Simulation summary

At the r2SCAN+SOC level, Ta substituting for Nb (site 3 of 3) in Nb5Ru6Pt [C2/m] (1 in 10) shows a density of states within about 0.4 eV of the Fermi level of 0.662 states/eV per atom.

According to HISS, a neutral Mg antisite on the Fe site in Mg2FeGa3 [P63/mmc] (36-atom simulation cell) has a density of states within about 0.4 eV of the Fermi level of 0.219 states/eV per atom, a spin polarisation near the Fermi level of -3.53 %, a net spin moment of the cell of 11.09 μB and a largest spin moment on one atom of 2.843 μB.

According to r2SCAN meta-GGA, Cu3SbSe4 [Pmn21] has a density of states within about 0.4 eV of the Fermi level of 0.329 states/eV per atom.

At the r2SCAN+D3(BJ)-ATM level, a neutral vacancy on the N sublattice in Ti4AlSiN2 [P-6m2] (32-atom simulation cell) shows a density of states within about 0.4 eV of the Fermi level of 0.487 states/eV per atom.

According to HSE06 hybrid DFT, Fe substituting for Al (next to 6 Al and 6 Co) in Co2Al5 [P63/mmc] (1 in 20) has a density of states within about 0.4 eV of the Fermi level of 0.203 states/eV per atom, a spin polarisation near the Fermi level of -5.27 %, a net spin moment of the cell of 5.702 μB and a largest spin moment on one atom of 3.207 μB.

At the DFT (PBEsol) level, Li substituting for Au (site 4 of 5) in Mg3Au12In [P4/mmm] (on 1 of 24 sublattice sites) shows a density of states within about 0.4 eV of the Fermi level of 0.323 states/eV per atom.

At the r2SCAN meta-GGA level, La5Co2Te [Fmmm] (remark: doubtful: this method may have relaxed the cell to another structure than the given one) shows a density of states within about 0.4 eV of the Fermi level of 0.968 states/eV per atom.

At the DFT (PBEsol) level, a neutral Sn antisite on the In site (site 4 of 5) in MgIn12Sn3 [P4/mmm] (32-atom simulation cell) shows a density of states within about 0.4 eV of the Fermi level of 0.437 states/eV per atom.

At the r2SCAN meta-GGA level, Ga substituting for Pt in L12-ordered CoPt3 (dopant: Ga, 8.33%) shows a density of states within about 0.4 eV of the Fermi level of 0.708 states/eV per atom, a spin polarisation near the Fermi level of -28.85 %, a net spin moment of the cell of 11.62 μB and a largest spin moment on one atom of 2.214 μB.

According to HISS, Si substituting for As in TaNbCAs [P-3m1] (on 1 of 8 sublattice sites) has a density of states within about 0.4 eV of the Fermi level of 0.242 states/eV per atom.

At the DFT (PBEsol) level, Ca substituting for Mg (next to 12 Mg) in Mg3Sc2Ru [P4/mmm] (1 in 27) shows a density of states within about 0.4 eV of the Fermi level of 0.471 states/eV per atom.

According to r2SCAN-L, β-Mn-type Mo3Al2C has a density of states within about 0.4 eV of the Fermi level of 0.674 states/eV per atom.

According to r2SCAN+rVV10, Zr2AuZn [I4/mmm] has a density of states within about 0.4 eV of the Fermi level of 0.907 states/eV per atom.

At the DFT (PBEsol) level, MgScCu2Ga2 [P-3m1] shows a density of states within about 0.4 eV of the Fermi level of 0.423 states/eV per atom.

At the r2SCAN meta-GGA level, Ga substituting for Si (site 2 of 5) in Sn2Si5C6Ge [Cm] (10% Ga) shows a density of states within about 0.4 eV of the Fermi level of 0.037 states/eV per atom.

According to HISS, a neutral Co vacancy (site 1 of 2) in RuCo3Si8 [Fmmm] (24-atom cell) has a density of states within about 0.4 eV of the Fermi level of 0.267 states/eV per atom.

At the DFT-LDA level, Ni5Si [P-62m] shows a density of states within about 0.4 eV of the Fermi level of 1.321 states/eV per atom.

According to PBEsol+SOC, Sc substituting for Al in C11b Cr2Al [I4/mmm] (1 in 9) has a density of states within about 0.4 eV of the Fermi level of 0.797 states/eV per atom.

At the BEEF-vdW level, neutral O in an interstitial position in FeCo3 [I4/mmm] (32-atom simulation cell) shows a density of states within about 0.4 eV of the Fermi level of 1.030 states/eV per atom, a spin polarisation near the Fermi level of -47.47 % and a largest spin moment on one atom of 2.595 μB.

At the r2SCAN+D3(BJ) level, Al substituting for Nb (site 1 of 2) in NbSe2 [P63/mmc] (on 1 of 12 sublattice sites) shows a density of states within about 0.4 eV of the Fermi level of 0.581 states/eV per atom.

According to optB88-vdW, As substituting for Se (site 1 of 7) in TaMo3Se7Te [P1] (on 1 of 14 sublattice sites) has a density of states within about 0.4 eV of the Fermi level of 0.477 states/eV per atom.

According to vdW-DF2, Sc substituting for Nb (7-fold site) in Nb5Te4 [I4/m] (on 1 of 15 sublattice sites) has a density of states within about 0.4 eV of the Fermi level of 0.500 states/eV per atom.

According to DFT-LDA, Ca2MgCu3Sn4 [C222] has a density of states within about 0.4 eV of the Fermi level of 0.368 states/eV per atom.

At the BEEF-vdW level, La3Ga3Ge [Imm2] shows a density of states within about 0.4 eV of the Fermi level of 0.793 states/eV per atom.